4H-SiC(0001) with a single hydrogen atom chemisorbed on each first-layer Si atom, etch step (*C)2SiF2 + HF(g) + H2O(g) → (*C)SiF3 + *CH + H2O(g) (HF breaking the Si-C back bond, with H2O as the proton's relay; once the site has reacted with 1 HF), in-plane cell area of 0.98 nm² by r2SCAN+rVV10 (remark: on the hexagonally stacked one of this polytype's two terraces; other bonds change too) => length of the new Si-F bond in the product 1.59 Å, length of the new C-H bond in the product 1.08 Å
bare siloxane-reconstructed α-quartz SiO2(0001), etch step (*O)2SiF2 + HF(g) → (*O)SiF3 + *OH (HF breaking the Si-O back bond; once the site has reacted with 2 HF), in-plane cell area of 1.44 nm² by r2SCAN+rVV10 => length of the new Si-F bond in the product 1.56 Å, length of the new O-H bond in the product 0.96 Å
β-Si3N4(0001) with 6.0 F and 6.0 NH per nm², etch step (*N)2SiF2 + HF(g) + HF(g) → (*N)SiF3 + *NH + HF(g) (HF breaking the Si-N back bond, with a second HF as the proton's relay; once the site has reacted with 1 HF; the site also has a dative bond to *NH2), 1.50 nm² cell by r2SCAN+rVV10 (remark: other bonds change too) => length of the new Si-F bond in the product 1.58 Å, length of the new N-H bond in the product 1.02 Å
Si(100)(2×1) with two Cl atoms per dimer (one on each Si), etch step (*Si)2(*SiCl)Si• + PF5(g) → (*Si)2(*SiCl)SiF + PF4(g) (the dangling bond taking F from PF5), in-plane cell area of 1.18 nm² by r2SCAN+rVV10 => length of the new Si-F bond in the product 1.60 Å